Calculated properties

formula & case & theory & remark & E$_{rel}$ vs. the preferred configuration of -43m site symmetry [eV] & interatomic distance from S averaged over its first nearest neighbors (1NN) [Å] & minimum nearest-neighbor bond length d$_{min}$ of S [Å] & longest S nearest-neighbor bond length [Å] & distance of S from the ideal lattice position [Å] \\
\hline
S-doped SiGe (F-43m, 3.7×10²⁰ cm⁻³, 1.56% of Si sites substituted) & ordered alloy, periodic array of neutral dopants, at the undoped r2SCAN lattice, a competing form, site symmetry 3m & r2SCAN & not checked against measurements & 0.21 & 2.580 & 2.383 & 3.170 & 0.98 \\